Calculated properties

| Compound | Space group | Method | Mean atomic volume [Å³ per atom] |
|---|---|---|---|
| Ba2SrZn3In9 | Fmm2 | PBEsol | 26.1 |